Simulation summary

VCa2O3 (space group Immm), +0.8% [010] uniaxial strain by DFT (r2SCAN) → volume 12 Å³ per atom
CdGa2Te2Se2 (space group C2) by HSE12 → calculated smallest direct gap 2.158 eV
Ru2BaBP (space group I4mm) by DFT (r2SCAN) → energy of formation -0.7 eV per atom
ZnCu2Hf3 (space group P4/mmm) by hybrid DFT (HSE06) → net moment 0.3 μB per atom
Na2RbCs3P2 (space group P3m1) by hybrid DFT (HSE06) (remark: doubtful: it relaxed to a cell whose proportions differ from the given one's by over 8%) → volume 40 Å³ per atom
Sc4In3N7 (space group R-3m) by vdW-DF2 → mean electron mass 0.40 electron masses
Zr3GeO8 (space group Pmmm) by DFT (r2SCAN) → lattice constant a 3.171 Å, lattice constant b 6.709 Å, lattice constant c 6.803 Å, density 5.442 g/cm³, mean distance to the nearest neighbour 2.021 Å, mean distance from Zr to its 6 nearest neighbours 2.087 Å
Sn2Sc2O7 (space group C2/m) by MACE-MPA-0 (machine-learned potential) → energy of formation -2.5 eV per atom
GeSb4Se7 (space group P-3m1), shear strain of +4.5% between the [1-100] and [0001] directions by rVV10 → energy relative to the unstrained cell 5.221 meV/atom, shear stress 1.377 GPa
VInCaF6 (space group P312), -1.5% [0001] uniaxial strain by DFT (PBEsol) → largest spin moment on one atom 1.607 μB, energy relative to the unstrained cell 0.245 meV/atom, uniaxial stress, positive in tension -0.298 GPa
MgZn2S2Te (space group P3m1) by DFT (PBEsol) → elastic Debye temperature 282.1 K
theta-aluminum(III) oxide, -1.5% [010] uniaxial strain by r2SCAN+rVV10 → energy relative to the unstrained cell 2.534 meV/atom, uniaxial stress, positive in tension -5.874 GPa